Calculated properties

## surface-hydroxylated (0001) α-Al2O3 (areal density of bridging OH = 15.3 nm⁻²), F atom (bonded to Si; accepting 2 H bonds from O; one of 4 alike) of intact adsorbed SiF4, coverage 0.73 per nm²
r2SCAN+rVV10 results
remark: a bond of the surface opens
bond distance R(F–Si): 1.68 Å
closest H···acceptor contact distance in hydrogen bonds received from O–H groups: 1.76 Å
vertical distance above the highest heavy atom of the adsorbate-free surface: 2.1 Å

## diamond cubic Si [Fd-3m], Te on Si's site next to interstitial F, charge +1, C3v symmetry
PBEsol at r2SCAN's lattice results
defect bond length d_F-Si from a single-k-point calculation in the 64-site supercell: 1.733 Å

## dried amorphous SiO2 substrate with exposed, strained silicon sites and 1.4 × 10¹⁴ free OH groups per cm², F atom (bonded to Si of the surface; level with the adsorbate-free surface's top heavy atom) of reacted F2 (split into 2 × F (on Si)), coverage 0.69 per nm²
r2SCAN+rVV10 results
remark: one small patch, and a learned potential made the glass; the surface is metastable, as it has a lower form; other products may be lower
F–Si bond length to the surface: 1.57 Å

## bare NiSi(010), in the setting Pnma, whose b is the shortest axis, F atom (bonded to Si of the surface; one of 2 alike) of reacted XeF2 (split into Xe (on Ni) and 2 × F (on Si)), coverage 0.89 per nm²
r2SCAN+rVV10 results
remark: the thin slab distorts; the surface is metastable, as it has a lower form; other products may be lower
F–Si bond length to the surface: 1.61 Å
vertical distance above the highest heavy atom of the adsorbate-free surface: 1.5 Å